- Lu4AgLi3Se8 in P-3m1, #164: r2SCAN incompressibility 50 GPa
- Pt4MoTi in Pmmm, #47: MACE-MPA-0 (machine-learned potential) (remark: without LO-TO splitting) highest-frequency Γ mode without LO–TO splitting 223 1/cm
- Pb5SnSeTe5 in Cm, #8: TPSS (remark: doubtful: it includes the strain energy of another functional's geometry) formation energy per atom -0.4 eV/atom
- IrRuCa2O6 in C2/m, #12: vdW-DF-cx (remark: doubtful) volume per atom 11 Å3/atom
- GaPtTiLi in F-43m, #216: r2SCAN optical absorption threshold at 10 per micron 1.752 eV, reflectivity R(λ = 589 nm) 63.29 %, refractive index at a wavelength of 589 nm 6.262, extinction coefficient at 589 nm 3.937, extinction coefficient at 193 nm 2.858
- AgCs2SiBr5Cl in I4mm, #107: OFR2 calculated band gap 0.0 eV
- TiWSSe3 in C2/m, #12, under 1.5 GPa: r2SCAN+D3(BJ) cell length a 25.61 Å, unit-cell parameter b 3.300 Å, c lattice constant 5.804 Å, density 6.944 g cm⁻³, ⟨dNN⟩ 2.478 Å, distance from sulfur to the closest atom in its first coordination shell 2.410 Å
- Nb3WC2N2 in P3m1, #156: PBEsol wavenumber of the lowest-lying optical phonon at the Brillouin zone centre (negative if imaginary) 115.0 1/cm
- ZnNi5Fe2 in I4/mmm, #139: PBEsol calculated band gap 0.0 eV
- GeSiO4 in P-421m, +1.6% biaxial strain in the (001) plane: AM05 conduction-band effective mass 0.35 m_0
- TiUCsTe5 in Pmma, #51: HSE06 calculated band gap 0.0 eV
- scandia in C2/m, #12: PBEsol ε(0) 20 [expt.: Sc2O3 (phase not stated): static permittivity 14 (single crystal, 298 K, 50 Hz to 50 kHz)]